{"compound": "Co2WGa", "space_group": "P4/mmm", "method": "r2SCAN+SOC", "magnetic anisotropy constant [MJ/m³]": 0.43, "magnetic anisotropy energy [meV per magnetic atom]": 0.067}
{"compound": "tetragonal pentatantalum trisilicide", "method": "DFT-r2SCAN", "mean Bader charge (Ta) [e]": 0.78, "mean Bader charge (Si) [e]": -1.29}